First-principles data

[r2SCAN+rVV10] (110) face of GaAs with no preadsorbed species, etch step *Ga + *AsH2 + HBr(g) → *Ga-Br + AsH3(g) (HBr turning AsH2 into AsH3; once the site has reacted with 2 HBr), 1.35 nm² cell: zero-point energy correction to the barrier relative to the adsorbed reactant = -0.03 eV, ΔE_ZPE of the transition state vs. separated reactants = -0.01 eV, zero-point contribution to the adsorption energy of the reactant = 0.02 eV, change in zero-point energy from isolated reactants to isolated products = 0.02 eV
[r2SCAN+rVV10] clean (101̄0) face of InN, reaction GaCl3(g) → GaCl2* + Cl* (dissociative adsorption; GaCl2 goes to the In atom and Cl to the N atom) at two top atoms that face each other across a trough (bare In and bare N), 1.61 nm² cell (remark: a carrier lies partly on the slab's underside): ZPE correction to the activation barrier, relative to the adsorbed state = -0.05 eV, ΔE_ZPE of the TS with respect to the separated reactants = -0.01 eV, ZPE contribution to the adsorption energy of the precursor state before reaction = 0.03 eV, zero-point energy correction to the reaction energy from the separated reactants to the product = 0.01 eV
[r2SCAN+rVV10] mono-H-terminated Si(111), one H per top-layer Si, etch step Br2(g) → Br (on a further H) + Br (on a further Si), with the surface's Si-Si and Si-H parted, which frees HBr, with the surface's Si-H formed (the first reaction of Br2 near the Si-Si back bond of (*Si)2SiBr2; once the site has reacted with 1 HBr), 1.15 nm² cell: ZPE correction to the activation energy from the adsorbed state = 0.00 eV, ZPVE correction to the saddle-point energy relative to isolated reactants = 0.01 eV, zero-point energy contribution to the adsorption energy prior to reaction = 0.01 eV, zero-point energy correction to the reaction energy, from separated reactants to product = -0.05 eV
[r2SCAN+rVV10] hydroxylated hexagonal La₂O₃(0001) surface with 10.0 OH/nm², reaction O-La(C5H5)2* + H2O → O-La(C5H5)(OH)* + CpH (co-reactant's ligand exchange; following O-H* + LaCp3 → O-La(C5H5)2* + CpH; the grafted La is bonded to one O and two OH of the surface), 1.20 nm² cell (remark: the reference surface relaxed to a lower form; the surface rearranged as it relaxed): ZPE correction to the activation barrier, relative to the adsorbed state = -0.16 eV, ΔE_ZPE of the TS with respect to the separated reactants = -0.05 eV, ZPE contribution to the adsorption energy of the precursor state before reaction = 0.11 eV, zero-point correction to ΔE_rxn, from the separated reactants to the separated products = 0.02 eV
[r2SCAN+rVV10] H-covered diamond(111), reaction NH2(g) + H* → NH3(g) (abstraction by a radical) at a surface C atom, 0.88 nm² cell: ZPE correction to the activation barrier, relative to the adsorbed state = -0.08 eV, ΔE_ZPE of the TS with respect to the separated reactants = -0.04 eV, ZPE contribution to the adsorption energy of the precursor state before reaction = 0.05 eV, zero-point correction to ΔE_rxn, from the separated reactants to the separated products = 0.07 eV
[r2SCAN+rVV10] α-cristobalite SiO2(101) with 4.9 single silanols per nm², reaction O-H* + MnCp2 → O-Mn(C5H5)* + CpH (first ligand exchange), 1.63 nm² cell: ZPE correction to the activation barrier, relative to the adsorbed state = -0.19 eV, ΔE_ZPE of the TS with respect to the separated reactants = -0.11 eV, ZPE contribution to the adsorption energy of the precursor state before reaction = 0.07 eV, zero-point correction to ΔE_rxn, from the separated reactants to the separated products = -0.01 eV
[r2SCAN+rVV10] hydroxylated (111) surface of bixbyite-type In₂O₃, bearing 3.4 bridging OH groups per square nanometre, reaction O-H* + Ti(NMe2)4 → O-Ti(NMe2)3* + HNMe2 (first ligand exchange), 1.78 nm² cell (remark: other bonds change too): ZPE correction to the activation barrier, relative to the adsorbed state = -0.09 eV, ΔE_ZPE of the TS with respect to the separated reactants = -0.07 eV, zero-point correction to ΔE_rxn, from the separated reactants to the separated products = 0.06 eV
[r2SCAN+rVV10] a-Ta₂O₅ (4.7 OH/nm²), etch step HF(g) → F (on 1 Ta) + H (on 1 OH) (HF splitting its H-F bond, starting over Ta and O), 1.27 nm² cell (remark: one patch of a glass that a learned potential made; the surface is metastable, as it has a lower form): zero-point energy correction to the barrier relative to the adsorbed reactant = 0.01 eV, ΔE_ZPE of the transition state vs. separated reactants = 0.07 eV, zero-point contribution to the adsorption energy of the reactant = 0.07 eV, ZPE correction to the reaction energy (separated reactants → product) = 0.14 eV
[r2SCAN+rVV10] rutile SnO₂(110), hydroxylated with 4.7 terminal OH/nm² and 4.7 bridging OH/nm², reaction O-H* + WF6 → O-WF5* + HF (first ligand exchange), 1.29 nm² cell (remark: sensitive to the slab's thickness): zero-point correction to the activation barrier from an intermediate = -0.03 eV, ΔE_ZPE of the TS with respect to the separated reactants = 0.01 eV, zero-point correction to ΔE_rxn, from the separated reactants to the separated products = -0.09 eV
[r2SCAN+rVV10] hydroxylated monoclinic HfO₂(1̄11), with 2.3 terminal OH and 2.3 bridging OH per nm², reaction O-H* + SiBr4 → O-SiBr3* + HBr (first ligand exchange), 1.31 nm² cell: ZPE correction to the activation energy relative to the adsorbed state = -0.03 eV, change in zero-point energy from the separated reactants to the transition state = 0.00 eV, zero-point vibrational energy (ZPVE) correction to the adsorption energy prior to reaction = 0.03 eV
[r2SCAN+rVV10] (100) LiF surface, ligand transfer F* + SiCl4 → Cl* + SiFCl3, which hands Cl to a top Li atom (originally bonded to 5 F), 1.18 nm² cell (remark: the saddle covers only a later part of the step): ZPE correction to the activation energy from the adsorbed state = 0.02 eV, ZPVE correction to the saddle-point energy relative to isolated reactants = 0.03 eV
[r2SCAN+rVV10] β-Si₃N₄(101̄0) with surface group densities of 4.5 nm⁻² for NH₂ and 4.5 nm⁻² for NH, etch step (*N)3Si(NH2) + HCl(g) → (*N)3SiCl + NH3(g) (HCl replacing NH2), 1.32 nm² cell (remark: a proton is already shared or passed in the adsorbed state; the saddle covers only a later part of the step): zero-point energy correction to the barrier relative to the adsorbed reactant = 0.02 eV
[r2SCAN+rVV10] F-covered Si₀.₅Ge₀.₅(100) surface (2×1, 1 F on each dimer atom), etch step (*Ge)(*Si)(*SiF)GeF + HF(g) → (*Ge)(*Si)GeF2 + *SiHF (HF breaking the Ge-Si dimer bond), at the Ge that starts bonded to F at 1.75, Si at 2.40, Si at 2.47 and Ge at 2.44 Å, whose 2.47 Å bond breaks, 1.22 nm² cell (remark: one random arrangement of the alloy): zero-point energy correction to the barrier relative to the adsorbed reactant = -0.08 eV, ΔE_ZPE of the transition state vs. separated reactants = 0.00 eV, zero-point contribution to the adsorption energy of the reactant = 0.07 eV, ZPE correction to the reaction energy (separated reactants → product) = 0.02 eV
[r2SCAN+rVV10] hydroxylated ZrO₂(1̄11) of the monoclinic phase, with 4.5 bridging OH groups per nm², reaction O-Zr(OtBu)3* + H2O → O-Zr(OH)(OtBu)2* + tBuOH (co-reactant's ligand exchange; following O-H* + Zr(OtBu)4 → O-Zr(OtBu)3* + tBuOH; the grafted Zr is bonded to two O of the surface), 1.33 nm² cell: ZPE correction to the activation energy relative to the adsorbed state = -0.10 eV, change in zero-point energy from the separated reactants to the transition state = 0.03 eV, zero-point vibrational energy (ZPVE) correction to the adsorption energy prior to reaction = 0.13 eV, zero-point vibrational energy (ZPVE) correction to the energy of reaction, from separated reactants to separated products = 0.11 eV
[r2SCAN+rVV10] bare zinc-blende ZnS(110), etch step *Zn + *SH + HBr(g) → *Zn-Br + H2S(g) (HBr turning SH into H2S; once the site has reacted with 1 HBr), 1.22 nm² cell (remark: the saddle may be that of another motion): ZPE correction to the activation energy from the adsorbed state = 0.05 eV, ZPVE correction to the saddle-point energy relative to isolated reactants = 0.06 eV
[r2SCAN+rVV10] GaP(110) (clean surface), reaction H2S(g) → SH* + H* (dissociative adsorption; SH goes to the Ga atom and H to the P atom) at two bonded surface atoms (bare Ga and bare P), 1.25 nm² cell: ZPE correction to the activation energy relative to the adsorbed state = -0.08 eV, change in zero-point energy from the separated reactants to the transition state = -0.02 eV, zero-point vibrational energy (ZPVE) correction to the adsorption energy prior to reaction = 0.06 eV, zero-point correction to the reaction energy from the separated reactants to the product = 0.06 eV